First-principles data

Q: What does r2SCAN give for Sr incorporated on the K sublattice in K2TiO3 (potassium metatitanate) (space group Cmcm, No. 63) (on 1 of 12 sublattice sites)?
A: The net spin moment of the cell is 1 μB and the largest spin moment on one atom is 0.302 μB.

Task: estimate the PBEsol result for Ti3MoC4 (space group R-3m, No. 166).
Answer: bulk modulus 292 GPa

Task: estimate the PBEsol result for a (101) slab of Ti2VGe2 (space group P4/mbm, No. 127) (10.8 Å slab).
Answer: density of states within about 0.2 eV of the Fermi level 0.773 states/eV per atom

Q: What does r²SCAN+SOC give for a neutral B vacancy in Y5BSe4 (space group I4/m) (40-atom cell)?
A: The density of states within about 0.4 eV of the Fermi level is 0.349 states/eV per atom.

Task: estimate the MACE-MPA-0 (machine-learned potential) result for Co5Ni4Ag3 (space group Cm, No. 8).
Answer: shear modulus (Hill average) 44.02 GPa, Young's modulus (Hill average) 119.9 GPa, highest zone-centre vibration of the computed cell 255.4 cm⁻¹, Poisson's ratio (Hill average) 0.362, longitudinal speed of sound in a polycrystal 4.701 km/s and transverse speed of sound in a polycrystal 2.184 km/s

Q: What does r2SCAN give for Pb incorporated on the Al sublattice in Cu3Al (space group Pm-3n, No. 223) (on 1 of 8 sublattice sites)?
A: The substitution energy is 1.51 eV.

Q: What does r2SCAN give for a (010) slab of FrAgS (space group Cmcm, No. 63) (13.7 Å slab)?
A: The ionization energy is 3.64 eV.

Task: estimate the r2SCAN result for a neutral P vacancy in Bi3PS3 (space group P21/m) (28-atom cell).
Answer: theoretical gap between filled and empty levels 0.000 eV